{"compound": "orthorhombic AsGePd2", "space_group": "Pmn21, orthorhombic", "method": "r2SCAN meta-GGA", "bulk modulus [GPa]": 127}
{"compound": "AuScO2", "space_group": "R-3m", "method": "r2SCAN+rVV10", "volume [A^3/atom]": 14}
{"compound": "orthorhombic B2Nb3Ti2", "space_group": "Pmmn, orthorhombic", "method": "linear response in PBEsol", "electron-phonon coupling strength": 0.76}
{"compound": "monoclinic NiO6SeZn2", "space_group": "C2/c, monoclinic", "method": "r2SCAN+U", "remark": "without scattering by spins", "a-axis lattice thermal conductivity κ_lat at 300 K (r2SCAN+U, phonon BTE) [W/mK]": 8.83, "lattice thermal conductivity along the b axis at 300 K (BTE, r2SCAN+U) [W/mK]": 12.12, "r²SCAN+U Boltzmann transport lattice thermal conductivity κ_lat along [001] at 300 K [W/mK]": 13.28, "largest eigenvalue of κ_lat (r2SCAN+U, phonon BTE, T = 300 K) [W/mK]": 13.30, "average κL at 300 K without isotope scattering (r2SCAN+U, phonon BTE) [W/mK]": 11.59}